DFT results

Formula  Space group  Method  Remark  Heat of formation [eV per atom]
Sc4PdNi2Zn  R-3m  r2SCAN+rVV10  doubtful: it includes the strain energy of another functional's geometry  -0.55
hexagonal YCuSi (yttrium copper silicide)  P-6m2, No. 187  r²SCAN  -  -0.72